Calculated properties

Pb3ZrTi2O9 (Pm), biaxial ε∥ = +1.5%, (001) plane | PBEsol (remark: doubtful) | longest distance from Pb to its first shell of neighbours: 2.874 Å
PbGeSSe (Pmc2_1), biaxial ε∥ = -0.5%, (010) plane | PBEsol | longest distance from Pb to its first shell of neighbours: 3.553 Å | strain normal to the (010) plane: 0.553 %